Simulation summary

Formula & Case & Functional & Result \\
\hline
H2O adsorbed on bare NiAl(110) & coverage 1.08 per nm², intact & vdW-DF2 & length of the shortest adsorbate-to-surface O-Al bond 2.15 Å \\
H2O adsorbed on bare Al(111) & coverage 0.91 per nm², intact & r²SCAN+rVV10 & length of the shortest adsorbate-to-surface O-Al bond 2.09 Å; largest O-H bond length change upon adsorption 0.011 Å \\